Computed values

Nb7Cr in I4/mmm, tetragonal
functional: hybrid DFT (HSE06)
density of states within about 0.2 eV of the Fermi energy: 1.069 states/eV per atom

Cr2Pt2AgAu3 in Fmmm, orthorhombic
functional: hybrid DFT (HSE06)
density of states within about 0.2 eV of the Fermi energy: 0.303 states/eV per atom
spin polarization around the Fermi energy: 58.66 %
Hill-averaged shear modulus GH: 44.10 GPa
Young's modulus (Voigt–Reuss–Hill average): 120.4 GPa
largest local spin magnetic moment μ_spin: 3.967 μ_B
Hill-averaged Poisson ratio: 0.365

InCoF6 in R-3, rhombohedral
functional: rMS-RPBEl
remark: doubtful: the average over energy may be far from the value at the Fermi level itself, and can even change the other way
density of states within about 0.2 eV of the Fermi energy: 0.642 states/eV per atom

Lu3SnC in Pm-3m, cubic
functional: DFT (r2SCAN)
density of states within about 0.2 eV of the Fermi energy: 0.390 states/eV per atom
Hill-averaged shear modulus GH: 75.81 GPa
Young's modulus (Voigt–Reuss–Hill average): 180.6 GPa
elastic modulus C11: 214.4 GPa
elastic modulus C12: 38.89 GPa
elastic modulus C44: 68.74 GPa